Calculated properties

compound & symmetry & system & theory & remark & result \\
\hline
clean Ru(0001) & - & (tert-butylimido)tris(dimethylamido)tantalum adsorbed, 1.01 nm² surface unit cell, gas-phase pressure of 10 Pa & transition-state theory on rev-vdW-DF2//r2SCAN+rVV10 & this method missed its lab check on desorption; crowded by its periodic images & log₁₀ of the equilibrium fractional surface coverage of the undissociated molecule at 250 °C, reactions excluded 0.0 \\
amorphous InGaZnO$_4$ & - & O atom (bonded to 2 In, 1 Ga and 1 Zn; to 2 In and 1 Zn without the defect; 3.97 Å from the defect) at interstitial H (charge -1; as H on metal; nearest metals Zn at 1.6 Å, In at 2.0 Å, Zn at 2.5 Å, Zn at 2.5 Å and Ga at 3.0 Å) & r²SCAN & such values missed their lab check; a learned potential made the glass; usually not the lowest form at this charge; the sign means little, as η is near 1 & ¹⁷O quadrupole coupling C_Q (eQV_zz/h) 1.88 MHz; quadrupolar asymmetry 0.98 \\
gas-phase dissociation S2 → S + S & - & parent molecule: disulfur & ωB97M-V//ωB97X-D3(BJ) & not checked against measurements & BDE(0 K) 4.49 eV \\
gaseous Cu(acac)(PF3) & - & acac: acetylacetonato & PBE0-D3(BJ) & - & R(Cu-O), central atom-ligand 1.921 Å; R(Cu-P), central atom-ligand 2.063 Å; IAO atomic charge at the Cu centre 0.70 e; Bader partial charge on the Cu centre 0.65 e \\
a-In–Ga–Zn–O with cation ratio In:Ga:Zn = 4:2:3 & - & O atom (bonded to 2 In and 1 Ga; 3.63 Å from the defect) at an O vacancy (charge 0; the missing O was bonded to 2 In and 2 Zn; nearest metals In at 1.7 Å, In at 2.2 Å, Zn at 2.2 Å, Zn at 2.6 Å and In at 3.4 Å) & HSE06 on r2SCAN geometries & such values missed their lab check; a learned potential made the glass & ¹⁷O quadrupole coupling C_Q (eQV_zz/h) -3.92 MHz \\
rutile GeO2 & P42/mnm & As on Ge's site next to a vacancy of Ge, in its lowest form at each charge & HSEsol & not checked against measurements & (2-/3-) thermodynamic transition level above the valence band edge 1.71 eV; shift per unit pressure of the (-2/-3) defect level measured from the valence band edge, E$_T$ − E$_V$ 9 meV/GPa; pressure coefficient of the (-2/-3) transition level relative to the conduction band, as depth below the CBM 43 meV/GPa \\
(101)-oriented α-cristobalite SiO$_2$ with a single-silanol surface concentration of 4.9 × 10¹⁴ cm⁻² & - & surface O atom (bonded to Si, and to Si of the adsorbate; 0.1 Å above the adsorbate-free surface's top heavy atom) beside the adsorbed product of the step O-SiH2(NEt2)* → O-SiH2(NHEt)* + CH2=CH2 (earlier: SiH2(NEt2)2 binds at O-H and loses NEt2 as HNEt2), coverage 0.61 × 10¹⁴ cm⁻² & HSE06 ΔSCF on r2SCAN+rVV10 geometries & its lab check passed, but had no case like this; the product may have lower forms & O 1s core-level binding energy (CLBE, from the surface's pre-adsorption vacuum level, aligned to one measured peak) 537.95 eV; O 1s core-level shift with respect to the substrate line 0.00 eV \\
reaction Pt(CH$_3$)* + H* → Pt* + CH$_4$* on Pt(111) & - & - & r2SCAN+rVV10//rev-vdW-DF2 & the same calculation in rev-vdW-DF2 missed its lab check; the saddle is only one stage's, and another may be higher; DFT didn't follow the whole path & E$_{TS}$ − E$_{IS}$, with the reactants adsorbed separately as the initial state 0.62 eV \\
hydroxylated monoclinic HfO2(-111), with 2.3 terminal OH and 2.3 bridging OH per nm² & - & surface O atom (bonded to 2 Hf, and to Zr of the adsorbate; accepting an H bond from O; 0.7 Å below the adsorbate-free surface's top heavy atom) beside reacted ZrCl4 (split into Cl3Zr (on Hf and O) and Cl (on Hf)), coverage 0.76 per nm² & r2SCAN ΔSCF on r2SCAN+rVV10 geometries & its lab check passed, but had no case like this; other products may be lower & O 1s core-level binding energy (CLBE, from the surface's pre-adsorption vacuum level, aligned to one measured peak) 535.52 eV; O 1s core-level shift with respect to the substrate line 0.31 eV; O 1s initial-state shift vs. the substrate line 0.25 eV; final-state contribution to the O 1s core-level shift relative to the substrate peak 0.06 eV \\
a-Si$_3$N$_4$ with an areal density of 4.3 per nm² for NH$_2$ and 4.3 per nm² for NH & - & HfCl4 adsorbed on a full inhibitor layer of trichloro(propyl)silane (bound by Si(nPr)Cl3 + H* → SiC3H7Cl2* + HCl; 2.6 per nm²), less one molecule per cell,, surface cell area 1.16 nm² & r2SCAN+rVV10 & not checked against measurements; one patch of a glass that a learned potential made; the slab has a lower form & energy change on adsorption of the intact molecule (negative if bound) -0.54 eV \\
clean Cu(111) & - & C atom (in C2H5S; bonded to 3 H and C) of the adsorbed product of the step EtSH → SEt* + H* (EtSH dissociates at a bond to H), coverage 1.14 × 10¹⁴ cm⁻² & r2SCAN ΔSCF on r2SCAN+rVV10 geometries & not checked against measurements; the product may have lower forms & core-level C 1s binding-energy shift (relative to C bonded to 3 H and C in gaseous EtSH, after adding the adsorbate-free surface's work function) -1.46 eV; initial-state part of the C 1s shift (relative to C bonded to 3 H and C in gaseous EtSH, after adding the adsorbate-free surface's work function) 0.60 eV; final-state (screening) part of the C 1s shift (relative to C bonded to 3 H and C in gaseous EtSH, after adding the adsorbate-free surface's work function) -2.06 eV \\
Σ9 (110) twist grain boundary in bcc Mo & - & - & r²SCAN & - & shortest Mo–Mo interatomic distance 2.53 Å \\